## PtMo2B2 (Immm, No. 71)
PBE results
theoretical density: 11.70 g/cc
formation energy ΔEcp relative to the most competing phases: 90 meV/atom
crystal binding energy relative to isolated atoms: 6.50 eV/atom
density of states at the Fermi level: 0.47 per eV per atom

## alpha-bismuth trioxide (P2_1/c, No. 14)
r2SCAN results
theoretical density: 9.27 g/cc
formation energy ΔEcp relative to the most competing phases: -51 meV/atom
crystal binding energy relative to isolated atoms: 3.90 eV/atom
measured: density 9.37 g/cm³ (bismite), cohesive energy 3.61 eV per atom (heats of formation)

## KLi2AlF6 (R-3)
r2SCAN results
theoretical density: 2.47 g/cc
formation energy ΔEcp relative to the most competing phases: 21 meV/atom
crystal binding energy relative to isolated atoms: 4.75 eV/atom

## Tl2TeSe4 (Pmn2_1, No. 31)
r²SCAN+rVV10 results
theoretical density: 6.84 g/cc
crystal binding energy relative to isolated atoms: 2.77 eV/atom